Computed values

[r2SCAN] Zr at the Σ5 (310)[001] symmetric tilt grain boundary in fcc Rh, one solute atom per 0.91 nm² (remark: not checked against measurements): free-surface segregation energy, ΔE_seg^FS, relative to substitutional solute in bulk Rh, for the lowest-energy site on either fracture surface (negative = segregation favored) = -0.48 eV